- Ge5IrLi10O18 in P2/c: r2SCAN E_form -1.94 eV atom⁻¹